DFT results

We ran rSCAN on the lead niobium oxide PbNbO₃ (Pm-3m) and found that its D(E) averaged from about 0.2 eV below to about 0.2 eV above EF is 0.371 states/eV per atom. We ran LDA on intermetallic Pt₂CuAl (P4/mmm) (+3.6% uniaxial strain parallel to [001]) and found that its D(E) averaged from about 0.2 eV below to about 0.2 eV above EF is 0.212 states/eV per atom, its elastic strain energy is 8.445 meV per atom and its uniaxial stress (tension positive) is 5.727 GPa. When diamond-cubic Ge (Fd-3m) is calculated with LDA (VWN), the D(E) averaged from about 0.2 eV below to about 0.2 eV above EF is 0.024 states/eV per atom. We ran vdW-DF-cx on intermetallic WV₂ (Fd-3m) and found that its D(E) averaged from about 0.2 eV below to about 0.2 eV above EF is 0.554 states/eV per atom.